We ran r2SCAN meta-GGA on an O atom (bonded to 2 In and 1 Ga; 3.21 Å from the defect) at an O vacancy (charge +2; the missing O was bonded to 2 In and 1 Ga; nearest metals Ga at 2.0 Å, In at 2.4 Å, Zn at 2.8 Å, Ga at 2.8 Å and In at 2.8 Å) in a-InGaZnO4 (low density, 4.75 g/cc) (remark: such values missed their lab check; a learned potential made the glass; includes a lasting rearrangement of the glass) and found that its ¹⁷O QCC (C_Q) is 5.59 MHz and its η_Q is 0.55.